Σ3 (11 11 -1)/(115)[1-10] ATGB in fcc Rh was studied in r2SCAN (remark: not checked against measurements; the cut leaves faces that lie above the crystal's plain ones), where its work of separation equals 4.63 J/m².
Within r2SCAN, the Σ57 (871)[-111] symmetric tilt grain boundary in fcc Cu (remark: not checked against measurements; a lower structure may exist; the work of separation may be too high; may not be converged; may depend on the cell's size) is found to have a work of separation of 3.11 J/m².